Crystal, Space group, System, Theory, Remark, Result
MoMn3V4, Im-3m, -, r²SCAN, doubtful, net moment 0.1 μB per atom
YMg3, Pm-3m, "neutral Y vacancy, periodic cell with 32 atoms", r²SCAN, -, mean outward shift of the defect site's first shell of neighbours -0.076 Å; largest shift of a host atom 0.076 Å
La2Ir6Zn, P-3m1, -, r²SCAN, -, density of states within about 0.4 eV of the Fermi level 0.785 states/eV per atom
Rb2O, R-3m, -, sX-LDA, -, computed smallest direct gap 1.369 eV
SnZrHfSe6, R3, "two-dimensional (2D) nanosheet, N = 2 layers", rVV10, -, ionization potential 5.9 eV
delafossite copper aluminum oxide, R-3m, "substitutional Ta impurity at the Cu site, doped with 6.25% tantalum", r²SCAN, -, lattice constant a 2.848 Å; lattice constant c 17.11 Å; mean distance from the doped site to its 2 nearest neighbours 1.961 Å; change in volume per atom 1.241 %
GaScY2N4, C2/m, -, HSE, -, computed widest gap near the Fermi level 1.592 eV; computed gap between filled and empty levels 1.592 eV
MgSnGe2O6, C2/c, "(001) surface, 5.4 Å film", HSE, -, mean distance to the nearest neighbour 1.785 Å; distance between the film's outermost nuclei 3.887 Å; shortest distance between two atoms 1.698 Å